Simulation summary

1. Ag at the (112̄1)[11̄00] symmetric tilt boundary in hexagonal close-packed Ru, 1.19 solute atoms/nm²: GGA-PBEsol (remark: the same calculation in r2SCAN missed its lab check) segregation energy from its most stable site in bulk Ru (negative if bound) (most stable site) -0.47 eV